DFT results

[GGA-PBE] sphalerite-type CdTe: hole mass (harmonic mean over directions) = 0.135 m_e [measured: hole mass = 0.72 m_e]
[GGA-PBEsol] HfSiC2 in P3m1, -1.6% biaxial strain in the (0001) plane (remark: doubtful): hole mass (harmonic mean over directions) = 0.500 m_e
[r²SCAN] rock-salt CaSe in Fm-3m: hole mass (harmonic mean over directions) = 0.436 m_e
[PBEsol+D3(BJ)] zinc-blende InP in F4̄3m, No. 216, under 4 GPa: hole mass (harmonic mean over directions) = 0.160 m_e [measured: InP (F-43m) at ambient pressure: hole mass = 0.64 m_e]
[PBE+D3(BJ)] B₂PSb in R3m, No. 160: hole mass (harmonic mean over directions) = 0.260 m_e
[GGA-PBEsol] Cd3ZnS4 in P-4m2: hole mass (harmonic mean over directions) = 0.292 m_e, shear modulus (Hill average) = 20.25 GPa, Young's modulus (Hill average) = 55.06 GPa, elastic constant C11 = 98.24 GPa, elastic constant C12 = 38.66 GPa
[optB86b-vdW] rutile SnO2 in P42/mnm: hole mass (harmonic mean over directions) = 1.432 m_e
[r²SCAN] alpha-LiAlO2 in R-3m, +1.6% biaxial strain in the (11-20) plane, other dimensions held (remark: doubtful): hole mass (harmonic mean over directions) = 1.737 m_e
[PBE+D3] berndtite (SnS₂) in P3̄m1, No. 164, (0001) biaxial strain, ε = -2% (remark: doubtful): hole mass (harmonic mean over directions) = 1.327 m_e
[LDA] BN in F-43m, -1% biaxial strain in the (111) plane: hole mass (harmonic mean over directions) = 0.539 m_e, energy relative to the unstrained cell = 4.633 meV/atom, mean in-plane stress, positive in tension = -11.67 GPa
[GGA-PBE] zinc-blende ZnSe, (001) biaxial strain, ε = -1.5%: hole mass (harmonic mean over directions) = 0.222 m_e, energy relative to the unstrained cell = 2.826 meV/atom, mean in-plane stress, positive in tension = -1.164 GPa [measured: unstrained ZnSe (zincblende, F-43m): hole mass = 0.6 m_e]
[mBJ] rock-salt LiI: hole mass (harmonic mean over directions) = 0.789 m_e
[GGA-PBE] rhombohedral Al4C3 in R-3m, at 10 GPa: hole mass (harmonic mean over directions) = 0.763 m_e
[TPSS] Al3P2As in Imm2: hole mass (harmonic mean over directions) = 0.366 m_e
[r²SCAN] zinc-blende CdS in F-43m, at 4 GPa: hole mass (harmonic mean over directions) = 0.348 m_e [measured: CdS (P63mc) at ambient pressure: hole mass = 0.8 m_e (density-of-states)]
[rSCAN] K₄H₃Br in Pm3̄m, No. 221 (remark: doubtful): hole mass (harmonic mean over directions) = 5.263 m_e